DFT results

r2SCAN+rVV10 run on bare W(110) surface, MoOCl4 adsorbed on a full inhibitor layer of butylphosphonic acid (bound by BuPO3H2 → PC4H10O3* + ½ H2; 5.4 per nm²), surface cell area 1.48 nm² (remark: not checked against measurements; the adsorbed precursor is ionized, so this holds only at about one per cell) finished: molecular adsorption energy (negative if bound) = -2.44 eV
RPBE//rev-vdW-DF2 run on SiCH3* + H* → CH4* + Si* on the Si-terminated IrSi(011) surface (b < a < c) (remark: not checked against measurements) finished: ΔE_r (each adsorbed species calculated separately) = 0.24 eV
rev-vdW-DF2 run on HF adsorbed on the bare (110) facet of Nb, coverage 0.81 per nm², reacted: split into F (on Nb) and H (on Nb), 1 F-H bond opened (remark: the same calculation in r2SCAN+rVV10 missed its lab check; other products may be lower) finished: reactive chemisorption energy, gas-phase reference (negative = exothermic) = -2.86 eV
PBE0-D3(BJ) run on gaseous NiCl2(C2H4) finished: triplet → BS singlet spin-state energy ΔE = 35.7 kJ mol⁻¹
PBEsol on rescaled r2SCAN geometries run on RuAl (Pm-3m), free-standing 1.33 nm diameter [111] nanowire, 54 atoms per repeat, as Al27Ru27, 300 K, current along the wire (remark: not checked against measurements; functionals differ widely on its moments; the k-mesh may miscount a channel) finished: ballistic Landauer conductance = 10.3 G₀, Sharvin conductance per unit area = 0.577 ×10¹⁵ S/m², area-normalized ballistic conductance relative to bulk = 0.414, σ/σ_bulk in the constant relaxation time approximation with τ = τ_bulk = 0.138
RPBE//rev-vdW-DF2 run on surface reaction SiHF3_ads → SiHF2_ads + F_ads on single-crystal Ir(211) (remark: it probably has a faster way to split; DFT didn't follow the whole path; the reactant is unbound in this method, so this means little) finished: activation energy (E_a) relative to the adsorbed reactant state = 1.00 eV
r2SCAN + Boltzmann transport with a constant mean free path run on Ga3Rh (Cmcm), r²SCAN meta-GGA geometry, axes labelled b, c, a from longest to shortest (remark: this method missed its lab check) finished: 295 K ordinary Hall coeff. (low field, B along a, − for electrons, + for holes) = 4.07 ×10⁻¹⁰ m³/C, ordinary R_H (B ∥ b, B → 0, 295 K) = 1.44 ×10⁻¹⁰ m³/C, ordinary Hall coefficient R_0 in the low-field limit (T = 295 K, H ∥ c, negative for electrons) = 1.37 ×10⁻¹⁰ m³/C, orientationally averaged weak-field ordinary Hall coefficient at 295 K = 2.29 ×10⁻¹⁰ m³/C
r2SCAN+rVV10 run on fully H-covered Si(111) surface (one terminal H per first-layer Si), gain peak (mostly the rock of CH3 bonded to N; the higher in wavenumber of 2 such) in the infrared difference spectrum (after less before, reacting groups only, field normal to the surface, 20 cm-1 line width) of the step Si-H* + Hf(NEtMe)4 → Si-Hf(NEtMe)3* + HNEtMe, 1.2 nm² surface cell (remark: not checked against measurements; this method's intensities are noisy on Si and Ge, and weak ones by twofold or more; the product may have lower forms) finished: increase in I_IR per cell, reported as one line of the same peak amplitude = 12 km/mol
DD-PBE0 on r2SCAN+rVV10 geometries run on SrTiO3 (perovskite, 4 f.u.) with 1 Mg-for-Ti and 2 Nb-for-Ti substitutions, energetically preferred among sampled configurations, mechanically free, P1 structure (remark: not checked against measurements) finished: calculated E_g = 3.6 eV
r2SCAN run on a-InGaZnO4 (low density, 4.75 g/cc), O atom (bonded to 2 In and 1 Zn; 3.63 Å from the defect) at an O vacancy holding two H (charge +2; as one H on metal and a hydroxyl; the missing O was bonded to 1 In and 3 Zn; nearest metals Zn at 1.9 Å, In at 1.9 Å, Zn at 2.0 Å, Zn at 3.1 Å and Zn at 3.2 Å) (remark: such values missed their lab check; a learned potential made the glass; the sign means little, as η is near 1) finished: C_Q(¹⁷O) = 3.50 MHz, electric field gradient asymmetry parameter = 0.97
PBEsol run on Σ29 (730)[001] symmetric tilt grain boundary in bcc Fe (remark: the same calculation in r2SCAN missed its lab check; the boundary has opposed moments) finished: grain-boundary energy, γ_GB = 2.078 J m-2
HSE06 run on oxygen vacancy (V_O) close to the interface between amorphous ZrO2 and amorphous SiO2, 0.8 Å into the amorphous SiO2 from interface 1, total charge +1, reaction: H in the O vacancy → the vacancy + H on a nearby anion (remark: one path at one site in one model; not checked against measurements) finished: E_a (forward) = 1.08 eV, reverse activation energy = 1.71 eV, reaction energy = -0.63 eV